Simulation summary

[DFT (r2SCAN)] Sc2BiSe (space group #141): volume = 24 Å³ per atom
[DFT (r2SCAN)] EuYSi4N7 (space group P63mc): bulk modulus = 185 GPa
[Boltzmann equation in r2SCAN+rVV10] Cu2MgSnSe4 (space group #121), temperature: 300: mean lattice thermal conductivity at 300 K by the Boltzmann equation in r2SCAN = 4.67 W/(m K), lattice thermal conductivity in its worst direction at 300 K by the Boltzmann equation in r2SCAN = 4.11 W/(m K), ratio of the best direction's lattice thermal conductivity to the worst's at 300 K by the Boltzmann equation in r2SCAN = 1.21, mean width of the phonons, as a share of their frequency, in r2SCAN with dispersion forces at 300 K = 2.7 %
[hybrid DFT (HSE06)] MoSb14O24 (space group #1): calculated least direct gap = 4.17 eV, density = 4.77 g/cm³, energy above competing phases = 44 meV/atom
[DFT (PBEsol)] Ba3Mo2O7 (space group I4/mmm): bulk modulus = 146 GPa
[r2SCAN+rVV10] GeSb2Se4 (space group #160): formation energy = -0.2 eV per atom
[DFT (r2SCAN)] Tb2Mg (space group I4/mmm), (103) surface: surface energy = 1.0 J/m²
[r2SCAN+rVV10] Hf2Se3S3 (space group #6): magnetic moment = 0.0 μB per atom
[DFT (r2SCAN)] BaPd4Bi2 (space group I4/mcm): magnetic moment = 0.0 μB per atom
[DFT (r2SCAN)] (212) Ti2NbBi surface (space group #131): surface energy = 1.5 J/m²
[r2SCAN+U+rVV10] Li2MoBr6 (space group R-3): density = 4.27 g/cm³, energy above competing phases = 32 meV/atom
[hybrid DFT (HSE06)] rhombohedral NdOF (space group R-3m) (remark: 4f levels left out): calculated least direct gap = 6.03 eV
[DFT (r2SCAN)] YCrO4F (space group #12): density = 3.56 g/cm³, energy above competing phases = 4 meV/atom, cohesive energy = 5.70 eV/atom
[DFT (r2SCAN)] Sm3CuSi2 (space group #62): bulk modulus = 75 GPa
[DFT (r2SCAN)] CdGaSbTe (space group #160): volume = 32 Å³ per atom
[DFT (r2SCAN)] Ti3V (space group #63): density = 4.79 g/cm³, energy above competing phases = 1 meV/atom, cohesive energy = 4.69 eV/atom, states at Fermi level = 0.94 per eV per atom
[r2SCAN, for the best-conducting or the mean polarisation] Tm4B3C4 (space group #2) (remark: above a zero of ε1 at 1.61 eV that is too damped to count): energy of the lowest plasmon for the best-conducting or the mean polarisation = 18.46 eV
[r2SCAN, intrinsic part, bands filled at 300 K] Mo9Se11 (space group P63/m): spin Hall conductivity in r2SCAN with the spin along its own flow = 103 ħ/e S/cm, spin Hall conductivity in r2SCAN = 14 ħ/e S/cm
[AMSET without the carriers' screening of phonons (r2SCAN's bands fitted to HSE06's, with spin-orbit coupling)] Cd2Sn2AsP3 (space group #5): Seebeck coefficient with 10¹⁹ electrons per cm³ at 900 K by AMSET = -148 μV/K, rate at which polar phonons scatter electrons in the pure crystal at 900 K = 28.2 per ps
[DFT (r2SCAN)] Ni3N (space group P6322): formation energy = 0.0 eV per atom
[r2SCAN+D4] C6O2F4 (space group #14): density = 2.10 g/cm³, energy above competing phases = 409 meV/atom
[DFT (r2SCAN)] Ti2V2C3 (space group C2/m): phonon-limited resistivity at 300 K along the best direction in r2SCAN = 13.84 μΩ cm
[r2SCAN+rVV10] BaAl2Sb2O7 (space group R32): formation energy = -2.6 eV per atom
[DFT (r2SCAN)] RhSbAs (space group #4), non-spin-polarized: calculated least direct gap = 0.44 eV; vs lab value: RhSbAs (P21/c): band gap = 0.4 eV (ceramic, 300 to 500 K, thermal gap, approximate, resistivity vs temperature)